* ScGeNO2 (space group Imma): r2SCAN+rVV10 average volume per atom 10.1 Å³ per atom
* NaBa4Ta3O12 (space group Im-3m), +1.5% shear strain between [110] and [001]: HSE06 avg. NN distance r_NN 2.165 Å, distance from oxygen to the closest atom in its first coordination shell 1.888 Å, largest O–ligand distance in the first coordination shell 2.069 Å